Simulation summary

[r²SCAN+rVV10] trigonal CsF6HgTl [P312, No. 149]: density = 5.58 g/cm³, energy above competing phases = 69 meV/atom, cohesive energy = 3.14 eV/atom
[r²SCAN] monoclinic LiMn2S8Sn2 [C2, No. 5]: density = 3.78 g/cm³, cohesive energy = 3.68 eV/atom, states at Fermi level = 0.09 per eV per atom
[AFQMC on cohesion (with the RPA's size correction)] B2 CsI: cohesive energy by AFQMC = 2.89 eV per atom, share of the cohesive energy that comes from correlation = 31 % [measured: cohesive energy = 128.3 kcal/mol, or 2.782 eV per atom (298 K)]
[r²SCAN+rVV10] CoRhTe2I2 [Cm]: calculated band gap = 0.6 eV
[r²SCAN] tetragonal CsMnNbSe4 [I-4, No. 82]: calculated band gap = 1.1 eV
[r²SCAN+rVV10] Ca3U2O9 [C2/c]: calculated band gap = 2.4 eV
[PBE] monoclinic I6K2Os [P21/c, No. 14]: largest atomic moment = 1.24 μB, magnetisation = 0.06 T, size of the spin polarisation at Fermi level = 100 %, lead of parallel spins over the best other order = 11 meV per magnetic atom
[r²SCAN+U+rVV10] monoclinic Be2CrF6 [P21/c, No. 14]: volume = 12 Å³ per atom